Simulation summary

BEEF-vdW run on niobium tetratelluride (P4/mcc), (1 0 0) surface, 6.5 Å film finished: surface energy per unit area = 0.17 J m⁻²
GGA-PBEsol run on Mg4NiB15 (Cm), close pair (remark: doubtful: the reference from which the result counts may be unsound) finished: pair association energy (negative favors association) = -0.718 eV
r2SCAN meta-GGA run on MgLa2GeO6 (R-3), Cd-on-La substitution, 1 in 6 finished: lattice constant a = 5.501 angstrom, c = 13.33 angstrom, mean dopant-site bond length (CN = 3) = 2.263 angstrom, atomic volume change ΔΩ/Ω0 = -0.750 %
GGA-PBEsol run on Pb3Zr2TiO9 (Amm2), Ta-on-Zr substitution, 1 in 4 finished: substitution energy E_sub = 1.78 eV
GGA-PBEsol run on Pd5Ni4 (Immm), (0 0 1) surface, 10.8 Å film finished: density of states within about 0.2 eV of the Fermi energy = 1.661 states/eV per atom, spin polarization around the Fermi energy = -73.33 %, largest single-site spin moment (m_max) = 0.903 μ_B
r2SCAN meta-GGA run on CaCuSn (P4/nmm), (1 0 0) surface, 6.7 Å film finished: work function = 3.59 eV
GGA-PBEsol run on TlMnAlF6 (P312), Cl-on-F substitution, 1 in 18 finished: net magnetic moment of the simulation cell (spin only) = 15 μ_B, largest single-site spin moment (m_max) = 4.342 μ_B
HISS run on Cd3SnS4 (P4/mmm) finished: density of states within about 0.4 eV of the Fermi energy = 0.044 states/eV per atom
r2SCAN meta-GGA run on SrRuIr2Ga4 (R-3m), Ca substituting for Sr, 1 in 4 finished: substitution energy E_sub = 0.00 eV
WC run on Zr2TiGeO8 (P2) finished: computed width of the largest electronic gap close to EF = 2.968 eV, computed HOMO-LUMO gap = 2.968 eV
DFT-LDA run on scheelite-type BaMoO4 (I41/a), (001) surface, 9.5 Å film finished: electron affinity (EA) = 2.89 eV
r2SCAN meta-GGA run on LaIr4B4 (P42/n), P-on-B substitution, 1 in 16 finished: substitution energy E_sub = 0.49 eV
GGA-PBEsol run on ordered Mg0.8Zn0.2In (P-1), (1 0 0) surface, 10.1 Å film finished: surface energy per unit area = 0.65 J m⁻²
DFT-LDA run on CaPb2Br6 (C2/m), atomically thin sheet, 1 layer finished: electron affinity (EA) = 4.17 eV
r2SCAN+SOC run on LaAg2Al2 (P4/nmm), neutral vacant Al site (5-fold site), 40-atom cell, from the pure elements finished: defect formation energy = 1.50 eV
HSE06 hybrid DFT run on L12 PtNi3 finished: density of states within about 0.2 eV of the Fermi energy = 0.429 states/eV per atom, spin polarization around the Fermi energy = -41.43 %, largest single-site spin moment (m_max) = 0.942 μ_B
r2SCAN+D3(BJ) run on Y2SnC (R-3m), (11-20) surface, 3.6 Å film finished: surface energy per unit area = 1.22 J m⁻²
r2SCAN meta-GGA run on tetragonal Mo5Si3 (I4/mcm), Sb substituting for Si (next to 8 Mo and 2 Si), 1 in 18 finished: lattice constant a = 9.684 angstrom, c = 4.924 angstrom, mean dopant-site bond length (CN = 10) = 2.671 angstrom, atomic volume change ΔΩ/Ω0 = 1.492 %
GGA-PBEsol run on Sc6Sn2O, (0001) film, about 10 Å thick (on the ordered crystal's own axes) finished: lattice constant a = 6.263 angstrom, mean nearest-neighbour distance = 2.397 angstrom, vertical height h between the lowest and highest atoms = 7.733 angstrom
GGA-PBEsol run on YAu4Zn3 (R-3m) finished: density of states within about 0.2 eV of the Fermi energy = 0.388 states/eV per atom, G_Hill = 30.27 GPa, isotropic Young's modulus in the Voigt–Reuss–Hill (VRH) scheme = 83.45 GPa, C11 = 190.3 GPa, C12 = 99.97 GPa, C13 = 90.37 GPa
GGA-PBEsol run on LuCu2O4 (I41/a) finished: density of states within about 0.4 eV of the Fermi energy = 0.396 states/eV per atom, spin polarization around the Fermi energy = 28.88 %, largest single-site spin moment (m_max) = 0.244 μ_B
r2SCAN+D3(BJ)+SOC run on LuTaN2O (Pmc21), neutral vacant N site (site 1 of 3), 40-atom cell, from the pure elements (remark: doubtful: it includes the strain energy of another functional's geometry) finished: defect formation energy = 3.88 eV
r2SCAN+D3(BJ) run on Hf3PtS4Se4 (Cm), neutral vacant S site (site 1 of 4), 24-atom cell finished: mean radial shift ⟨Δr⟩ of the defect's first neighbours (negative if inward) = 0.198 angstrom, maximum host-atom displacement Δr_max = 0.451 angstrom
r2SCAN meta-GGA run on CaAlB3O7 (Cmme), neutral vacant O site (site 2 of 3), 48-atom cell, from the pure elements finished: defect formation energy = 6.89 eV
SOGGA run on KHoS2 (R-3m) (remark: not the ground state; doubtful: it includes the strain energy of another functional's geometry) finished: enthalpy of formation = -1.80 eV/atom
GGA-PBEsol run on Ag7Cu (I4/mmm), neutral Cu-on-Ag antisite (next to 8 Ag and 4 Cu), 32-atom cell finished: density of states within about 0.4 eV of the Fermi energy = 0.282 states/eV per atom
GGA-PBEsol run on SrIr2As2 (I4/mmm), (100) surface, 8.1 Å film finished: density of states within about 0.2 eV of the Fermi energy = 0.337 states/eV per atom
r2SCAN meta-GGA run on ordered CdS0.25Se0.75 (P3m1) finished: computed width of the largest electronic gap close to EF = 1.126 eV, computed HOMO-LUMO gap = 1.126 eV
GGA-PBEsol run on SnSi2Ge3 (Cmc21), (110) surface, 7.9 Å film, hydrogen-capped finished: ionization potential = 4.69 eV
PBEsol+DMFT run on L12 Fe3Ga, Ti-on-Ga substitution, 11.1% Ti finished: highest long-lived on-site d-electron moment in the paramagnetic (PM) phase = 1.680 μ_B, instantaneous d-shell moment (maximum over sites) = 2.265 μ_B
PBEsol+DMFT run on NaLa2FeO6 (R-3), neutral La vacancy, 30-atom cell finished: highest long-lived on-site d-electron moment in the paramagnetic (PM) phase = 2.855 μ_B, instantaneous d-shell moment (maximum over sites) = 3.119 μ_B
r2SCAN meta-GGA run on VCdI4, neutral V vacancy in a sheet, 36-atom cell finished: electron affinity (EA) = 5.59 eV